First-principles data

| crystal | symmetry | theory | plasma frequency [eV] | rms Fermi velocity [×10⁵ m/s] | resistivity times mean free path [×10⁻¹⁶ Ω m²] | lowest plasma frequency [eV] | highest plasma frequency [eV] | resistivity times mean free path along best axis [×10⁻¹⁶ Ω m²] |
|---|---|---|---|---|---|---|---|---|
| La2IrPd3Ge4 | P-4m2 | r²SCAN | 3.89 | 4.50 | 15.5 | 1.48 | 4.65 | 10.9 |